Co6RhIr3Ru4 (space group Pm) | PET-OMat-S (machine-learned potential) | enthalpy of formation: 0.1 eV per atom
Co5Pd2Ni (space group R3m) | GGA-PBEsol (remark: doubtful) | enthalpy of formation: 0.1 eV per atom
ScLaP (space group I4/mmm) | HSE06 | enthalpy of formation: -1.2 eV per atom
Mo3VTa8 (space group I4mm) | MACE-MPA-0 (machine-learned potential) | enthalpy of formation: -0.1 eV per atom
HgMgSe2 (space group Pmn21) | LDA (remark: doubtful: it includes the strain energy of another functional's geometry) | enthalpy of formation: -0.7 eV per atom
Sn2CdZnO6 (space group R3) | SevenNet-0 (machine-learned potential) | enthalpy of formation: -1.5 eV per atom
W5Mo3 (space group R32) | optB88-vdW (remark: doubtful: it includes the strain energy of another functional's geometry) | enthalpy of formation: 0.1 eV per atom
Bi2Sr2O5 (space group Pnma) | r²SCAN | enthalpy of formation: -2.1 eV per atom
Ca4N2BrI (space group R-3m) | r²SCAN | enthalpy of formation: -1.6 eV per atom
Sc4YN5 (space group I4/m) | PET-MAD-S 1.6+D3(BJ) (machine-learned potential) | enthalpy of formation: -2.2 eV per atom
MoWSnS6 (space group Cm) | PET-OMat-S (machine-learned potential) (remark: doubtful: it includes the strain energy of another functional's geometry) | enthalpy of formation: -0.5 eV per atom
Al7P3As4 (space group Cm) | MACE-MPA-0 (machine-learned potential) | enthalpy of formation: -0.5 eV per atom
Al3PtCo2Zr3 (space group P-62m) | rVV10 (remark: doubtful: it includes the strain energy of another functional's geometry) | enthalpy of formation: -0.7 eV per atom
CuAg2SbSe4 (space group I-42m) | MACE-MPA-0 (machine-learned potential) | enthalpy of formation: -0.1 eV per atom
ScSbSeTe2 (space group C2/m), sheet, 1 layer | r²SCAN+D3(BJ)+SOC (remark: doubtful: it includes the strain energy of another functional's geometry) | enthalpy of formation: -0.9 eV per atom
Si2Te3 (space group P-31m) | SevenNet-0 (machine-learned potential) (remark: doubtful: it includes the strain energy of another functional's geometry) | enthalpy of formation: 0.0 eV per atom; vs experimental value: Si2Te3 (P-31c): formation enthalpy -18.3 kcal/mol (mass spectrometry of vapour)
MnCrTa4 (space group Amm2) | GGA-PBEsol | enthalpy of formation: 0.0 eV per atom
LaPTe (space group Pnma) | HSE06 (remark: doubtful: it includes the strain energy of another functional's geometry) | enthalpy of formation: -1.4 eV per atom
AlPdRhZr (space group I-4m2) | PET-OMat-S (machine-learned potential) | enthalpy of formation: -0.9 eV per atom
Pb2O3 (space group Pnma) | SevenNet-l3i5 (machine-learned potential) | enthalpy of formation: -0.9 eV per atom; vs experimental value: Pb2O3 (P21/c): formation enthalpy -491.7 kJ/mol (298 K)
Li2AgAsSe2S2 (space group Fmm2) | WC (remark: doubtful: it includes the strain energy of another functional's geometry) | enthalpy of formation: -0.5 eV per atom
Al4GaP4As (space group Cm) | HSE06 | enthalpy of formation: -0.7 eV per atom
Pd3HfSc2Ge3 (space group Amm2) | rev-vdW-DF2 (remark: doubtful: it includes the strain energy of another functional's geometry) | enthalpy of formation: -0.8 eV per atom
Au4Cu (space group I4/mmm) | GGA-PBEsol | enthalpy of formation: 0.0 eV per atom
V11Ir (space group Immm) | r²SCAN | enthalpy of formation: -0.2 eV per atom
Zn2AgMg4Sr (space group R-3m) | GGA-PBEsol | enthalpy of formation: -0.1 eV per atom
FeMn2B2 (space group P4/mbm) | GGA-PBEsol | enthalpy of formation: -0.4 eV per atom
CoRu2Sc3 (space group Cmmm) | r²SCAN | enthalpy of formation: -0.5 eV per atom
CaCuO2 (space group Cmmm) | r²SCAN+rVV10 | enthalpy of formation: -2.0 eV per atom
MnGeSe4 (space group P2/m) | HSE06 (remark: doubtful: it includes the strain energy of another functional's geometry) | enthalpy of formation: -0.3 eV per atom
CoPt2Cu4 (space group Immm) | r²SCAN+rVV10 (remark: doubtful: it includes the strain energy of another functional's geometry) | enthalpy of formation: -0.1 eV per atom
PtCaGe (space group Imm2) | HSE06 (remark: doubtful: it includes the strain energy of another functional's geometry) | enthalpy of formation: -1.0 eV per atom